cubic MgZrRhIn(1 1 0) (space group F-43m, no. 216), film thickness 11.6 Å / PBEsol / work function: 3.92 eV